Calculated properties

Calculations on Cu on C's site in C (Fd-3m) (charge 0, spin 3/2, about Td symmetry, nucleus: C with 4 C at 1.53 to 1.55 Å, 3.92 Å from the atom with the most spin, mean of 12 alike) with PBEsol on HSE06 geometries yield a ¹³C Fermi contact term a of 8.34 MHz, a b(¹³C) (where A∥ = a + 2b) of 1.50 MHz and a spin-up minus spin-down electron count in the atom's Voronoi cell of 0.033 electrons.